Simulation summary

Se vacancy filled by CH3 in a freestanding 2H-WSe2 monolayer by r2SCAN+rVV10+SOC (remark: the same atoms are lower as another defect; such values missed their lab check) => ε(1+/0) − Ev 0.75 eV, donor ionization energy (1+/0) 0.66 eV, ε(+1/0) − E_vac -4.34 eV, acceptor ionization energy (0/1-) 1.35 eV, Ec − ε(0/1-) 0.07 eV, ε(0/-1) − E_vac -3.74 eV
monoclinic hafnium(IV) oxide, ruthenium replacing hafnium, net spin 1 μB at charge -1 and 0 μB at charge -2 by r2SCAN meta-GGA (remark: this method missed its lab check) => ε(1-/2-) − Ev 3.42 eV, Ec − ε(1-/2-) 1.16 eV
single interstitial Cu atom in a-Si2N2O, mean over cells' lowest sites by r2SCAN meta-GGA (remark: not checked against measurements; a learned potential made the glass; the guest binds to a flaw of the glass in some cells) => ε(1+/1-) − Ev 1.96 eV
O interstitial in amorphous In-Ga-Zn-O (In:Ga:Zn = 1:4:1), at a site where it rests at charge 0 as a peroxide ion, with O bonded to Ga at 1.84 Å, Zn at 2.04 Å, and O bonded to In at 2.22 Å, Ga at 2.28 Å by HSE06 hybrid DFT (remark: a learned potential made the glass; not checked against measurements, and a related check on crystals missed; one site in one model; includes a lasting rearrangement of the glass) => ε(0/2-) − Ev 1.19 eV
HfZrO4 (space group Cmmm), interstitial Ti by r2SCAN with HSE06 band edges (remark: a lower state may be missing; less sure for a partly filled d or f shell; an unsure finite-size correction; the host's gap may be too narrow) => ε(4+/3+) − Ev 2.88 eV, Ec − ε(4+/3+) 2.42 eV
C on Se's site in free-standing monolayer WSSe (Janus 2H) by dielectric-dependent range-separated hybrid r2SCAN (remark: such values missed their lab check) => acceptor ionization energy (0/1-) 1.59 eV, Ec − ε(0/1-) 1.18 eV, ε(0/-1) − E_vac -4.53 eV, ε(1-/2-) − Ev 2.94 eV, Ec − ε(1-/2-) -0.18 eV, ε(-1/-2) − E_vac -3.17 eV
aluminium arsenide (AlAs), potassium replacing aluminum by DD-RSH-CAM (remark: not converged with the cell's size) => acceptor ionization energy (0/1-) 0.98 eV, Ec − ε(0/1-) 1.26 eV, ε(1-/2-) − Ev 1.67 eV, Ec − ε(1-/2-) 0.56 eV
vanadium atom replacing one tungsten atom in a freestanding 2H-phase WS2 monolayer biaxially stretched by 2% by r2SCAN+rVV10+SOC (remark: such values missed their lab check) => ε(1+/0) − Ev -0.30 eV, donor ionization energy (1+/0) 1.73 eV, ε(+1/0) − E_vac -6.10 eV, acceptor ionization energy (0/1-) 0.57 eV, Ec − ε(0/1-) 0.86 eV, ε(0/-1) − E_vac -5.22 eV
alpha-tin(II) oxide (space group No. 129), molybdenum at an interstitial site by DD-RSH-CAM (remark: an unsure finite-size correction; a lower state may be missing; less sure for a partly filled d or f shell; the host's gap may be too wide; this method missed its lab check) => ε(1+/0) − Ev 0.43 eV, donor ionization energy (1+/0) 0.07 eV
β-carborundum, yttrium replacing carbon by HSE06 hybrid DFT (remark: a charge may not be stable; not checked against measurements) => ε(4+/3+) − Ev 0.26 eV, Ec − ε(4+/3+) 1.96 eV, ε(2+/1+) − Ev 1.64 eV, Ec − ε(2+/1+) 0.59 eV, ε(1+/0) − Ev 1.77 eV, donor ionization energy (1+/0) 0.45 eV
an adatom of Br on free-standing monolayer 2H-MoS2 by r2SCAN+rVV10 (remark: such values missed their lab check) => ε(1+/0) − Ev 0.16 eV, donor ionization energy (1+/0) 1.61 eV, ε(+1/0) − E_vac -6.00 eV, acceptor ionization energy (0/1-) 1.27 eV, Ec − ε(0/1-) 0.50 eV, ε(0/-1) − E_vac -4.89 eV
substitutional In on the Mo site in freestanding 2H-MoSe2 monolayer by dielectric-dependent range-separated hybrid r2SCAN (remark: such values missed their lab check) => ε(1-/2-) − Ev 2.24 eV, Ec − ε(1-/2-) 0.19 eV, ε(-1/-2) − E_vac -3.74 eV
monoclinic As2Se3 (space group P21/c), Sn on Se's site, on the 4e site with 2 As neighbours at a mean 2.41 Å by DD-RSH-CAM (remark: a charge may not be stable) => acceptor ionization energy (0/1-) 1.76 eV, Ec − ε(0/1-) 0.43 eV, ε(1-/2-) − Ev 1.83 eV, Ec − ε(1-/2-) 0.36 eV
α-quartz SiO2 (space group P3221), Sn on Si's site next to a vacancy of O, net spin 0 μB at charge 0 and 1 μB at charge -1 by DD-r2SCAN => acceptor ionization energy (0/1-) 8.24 eV, Ec − ε(0/1-) 2.34 eV
gallium monoarsenide (GaAs), fluorine at an interstitial site by DD-RSH-CAM (remark: a lower state may be missing; spin-orbit coupling matters here, and is left out; this method missed its lab check) => ε(1+/1-) − Ev 0.20 eV, Ec − ε(1+/1-) 1.37 eV
β-trisilicon tetranitride (space group No. 176), manganese replacing silicon, net spin 2 μB at charge +1 and 3 μB at charge 0 by r2SCAN meta-GGA (remark: this method missed its lab check) => ε(1+/0) − Ev 0.49 eV, donor ionization energy (1+/0) 4.50 eV
diamond-cubic Ge (space group Fd-3m), N on Ge's site, in its lowest form at each charge by r2SCAN meta-GGA (remark: one charge would lose its carrier to a band) => ε(1+/0) − Ev -0.02 eV, pressure coefficient of ε(+1/0) − EV 11 meV/GPa, pressure coefficient of EC − ε(+1/0) 35 meV/GPa
ZnTe (space group F-43m), Zr on Zn's site by DD-RSH-CAM (remark: spin-orbit coupling matters here, and is left out; less sure for a partly filled d or f shell) => ε(2+/1+) − Ev 0.79 eV, Ec − ε(2+/1+) 2.01 eV, ε(1+/0) − Ev 1.45 eV, donor ionization energy (1+/0) 1.35 eV, acceptor ionization energy (0/1-) 2.24 eV, Ec − ε(0/1-) 0.57 eV
bixbyite diindium trioxide (space group No. 206), silver replacing indium, on the 24d site with 6 O neighbours at a mean 2.19 Å by r2SCAN with HSE06 band edges (remark: less sure for a partly filled d or f shell; the carriers may be the host's own; a charge may not be stable; the host's gap may be too narrow) => ε(2+/1+) − Ev 0.46 eV, Ec − ε(2+/1+) 2.14 eV
substitutional C on the Se site in a freestanding puckered SnSe monolayer by HSE06 hybrid DFT (remark: an unsure charge correction; a charge is only barely stable; such values missed their lab check) => ε(2+/0) − Ev 0.06 eV, Ec − ε(2+/0) 1.54 eV, ε(+2/0) − E_vac -4.71 eV
aluminium nitride (AlN), oxygen replacing nitrogen adjacent to germanium replacing aluminum, in its lowest form at each charge by HSE06 hybrid DFT (remark: the pair may not be bound; its two charges lie on unlike sites or axes; not checked against measurements) => ε(2+/0) − Ev 3.07 eV, pressure coefficient of ε(+2/0) − EV 14 meV/GPa, pressure coefficient of EC − ε(+2/0) 29 meV/GPa
anatase (titanium(IV) oxide), silver at an interstitial site by r2SCAN with HSE06 band edges (remark: a lower state may be missing; less sure for a partly filled d or f shell; the host's gap is unsure) => ε(3+/2+) − Ev 1.68 eV, Ec − ε(3+/2+) 1.95 eV, ε(2+/1+) − Ev 1.95 eV, Ec − ε(2+/1+) 1.68 eV
neighbouring pair of Se vacancies in one Se sublayer of free-standing monolayer 1T-ZrSe2 by r2SCAN+rVV10 (remark: a shallow level, mostly set by the cell's size; depends on the cell's size; an unsure charge correction; such values missed their lab check) => ε(2+/1+) − Ev 0.45 eV, Ec − ε(2+/1+) 0.39 eV, ε(+2/+1) − E_vac -5.54 eV
α-aluminum(III) oxide, zirconium replacing aluminum by G0W0 from r2SCAN + r2SCAN relaxation energies (remark: less sure for a partly filled d or f shell; the host's gap may be too narrow; not converged with the cell's size; not checked against measurements) => ε(1+/0) − Ev 6.86 eV
hexagonal lanthanum sesquioxide, nitrogen replacing oxygen, on the 1a site with 6 La + 6 O neighbours at a mean 2.94 Å by G0W0 from r2SCAN + r2SCAN relaxation energies (remark: r2SCAN misplaces the host's 4f levels; the host's gap may be too narrow; not converged with the cell's size; not checked against measurements) => acceptor ionization energy (0/1-) 2.35 eV
baddeleyite (zirconium(IV) oxide), manganese at an interstitial site by HSE06 hybrid DFT (remark: a lower state may be missing; less sure for a partly filled d or f shell; a charge may not be stable; the host's gap may be too narrow; this method missed its lab check) => ε(4+/3+) − Ev 0.35 eV, Ec − ε(4+/3+) 4.92 eV, ε(1+/0) − Ev 4.66 eV, donor ionization energy (1+/0) 0.60 eV, acceptor ionization energy (0/1-) 4.86 eV, Ec − ε(0/1-) 0.41 eV
wurtzite CdSe (space group P63mc), interstitial Mg by HSE06 + a hydrogenic model with r2SCAN's band mass (remark: a lower state may be missing; spin-orbit coupling matters here, and is left out; this method missed its lab check) => ε(2+/1+) − Ev 1.52 eV, Ec − ε(2+/1+) 0.07 eV, ε(1+/0) − Ev 1.57 eV, donor ionization energy (1+/0) 0.02 eV
Cr_B defect in a freestanding h-BN monolayer by r2SCAN+rVV10 (remark: such values missed their lab check) => ε(1+/0) − Ev -0.27 eV, ε(+1/0) − E_vac -6.32 eV, acceptor ionization energy (0/1-) 4.54 eV, ε(0/-1) − E_vac -1.50 eV
CuAu-ordered GaAlAs2 (space group P-4m2), Si on Al's site, an ordered alloy by DD-RSH-CAM + a hydrogenic model with r2SCAN's band mass (remark: not converged with the cell's size; this method missed its lab check) => ε(1+/0) − Ev 2.02 eV, donor ionization energy (1+/0) 0.02 eV
Aurivillius-phase SrBi2Ta2O9 (space group Cmc21), Hf on Bi's site by DD-RSH-CAM + a hydrogenic model with r2SCAN's band mass (remark: spin-orbit coupling matters here, and is left out; less sure for a partly filled d or f shell; this method missed its lab check) => ε(1+/0) − Ev 4.47 eV, donor ionization energy (1+/0) 0.00 eV
tetragonal barium metatitanate (space group No. 99), ruthenium at an interstitial site by G0W0 from r2SCAN + r2SCAN relaxation energies (remark: the perfect host is probably unstable at 0 K; a lower state may be missing; less sure for a partly filled d or f shell; the host's gap is unsure; not converged with the cell's size; not checked against measurements) => ε(1+/0) − Ev 2.80 eV
monoclinic gallium sesquioxide, silver at an interstitial site by r2SCAN with HSE06 band edges + a hydrogenic model with r2SCAN's band mass (remark: a lower state may be missing; less sure for a partly filled d or f shell; the host's gap may be too narrow) => ε(1+/0) − Ev 4.17 eV, donor ionization energy (1+/0) 0.03 eV